When VCu3O6 (P-1, #2) is calculated with r2SCAN, the formation energy per atom is -1.34 eV/atom.

When MgGe2As2 (I4_1/amd, #141) is calculated with r²SCAN+rVV10, the formation energy per atom is -0.22 eV/atom.

We ran r²SCAN+rVV10 on RuZnF7 (C2/m, #12) and found that its formation energy per atom is -2.16 eV/atom.

Measurements on NiS2 (Pa-3) find a formation enthalpy of -131.38 kJ/mol (298 K). When pyrite-type NiS2 (Pa-3) is calculated with r²SCAN+rVV10, the formation energy per atom is -0.46 eV/atom.

We ran r2SCAN on V2ZnSi3 (P-1) and found that its formation energy per atom is -0.32 eV/atom.

When orthorhombic perovskite RuGdO3 is calculated with HSE06, the formation energy per atom is -2.29 eV/atom.

When Cu11O8(AsO4)2 (P-1) is calculated with r2SCAN, the formation energy per atom is -0.87 eV/atom.

We ran r²SCAN+rVV10 on WHfO5 (Pnma, #62) and found that its formation energy per atom is -2.92 eV/atom.

When AcW2As5 (P-1) (no spin) is calculated with r²SCAN+rVV10, the formation energy per atom is -0.46 eV/atom.

When CoIBr (Cc, #9) is calculated with r²SCAN+U, the formation energy per atom is -0.50 eV/atom.

We ran r2SCAN on V5MnN3H (Cm, #8) and found that its formation energy per atom is -0.86 eV/atom.

We ran r2SCAN on Zr3N (P-31m, #162) and found that its formation energy per atom is -1.01 eV/atom.

We ran r2SCAN on Pt2O3 (platinum sesquioxide) (Cccm, #66) and found that its formation energy per atom is -0.47 eV/atom.

We ran r²SCAN+rVV10 on YBiSnO6 (P21/c) and found that its formation energy per atom is -2.15 eV/atom.

We ran r²SCAN+rVV10 on WTaAuTe5 (P2_1/m, #11) and found that its formation energy per atom is -0.17 eV/atom.

We ran r²SCAN+rVV10 on ReHgO3 (P4/nmm, #129) and found that its formation energy per atom is -1.35 eV/atom.